r²SCAN predicts that a sheet of Ta3WSe8 has a DOS within ~0.4 eV of EF of 0.426 states/eV per atom. r²SCAN+rVV10 gives Zr4CuNi (space group I422) a cell volume per atom of 18.4 Å3/atom. GGA-PBEsol gives Ta6TiC7 (space group R-3m) an enthalpy of formation of -0.74 eV per atom. HSE gives Co4CuGa5 (1 1 0) (space group P4/mmm) (4.0 Å film) a theoretical bandgap energy of 0.00 eV. GGA-PBEsol gives a neutral La interstitial in LaRhGa5 (space group P4/mmm) (28-atom cell, from the pure elements) a formation enthalpy of -1.66 eV. DD-r²SCANH gives the point defect Al_Mn (site 2 of 2) in α-MnMoO4 (12.5% Al) (remark: not the ground state; doubtful: the k-mesh, or the interpolation on it, may be too coarse) a theoretical ε(lowest unoccupied) − ε(highest occupied) of 0.489 eV. GGA-PBEsol predicts that Sr3Mg4Au4 (space group Immm) has a DOS within ~0.4 eV of EF of 0.484 states/eV per atom. r²SCAN predicts that FrAlPo2 (space group C2/c) has a me* of 0.17 m_e. r²SCAN+D3(BJ) predicts that a sheet of CaMgSbI (space group R-3m) (2 layers) has a cleavage energy of 0.18 J/m2. v2-sregTM predicts that Zr2FePd (1 1 0) (space group P4/mmm) (9.0 Å film) has a theoretical bandgap energy of 0.00 eV. PET-OMat-S (machine-learned potential) gives the point defect Ga_Ti (q = 0) (site 2 of 2) in Ti4GaSiC2 (space group P-6m2) (32-atom cell, from the pure elements) a formation enthalpy of 3.00 eV. SevenNet-l3i5 (machine-learned potential) predicts that Lu4Hf3O12 (space group P-1) has an enthalpy of formation of -3.66 eV per atom.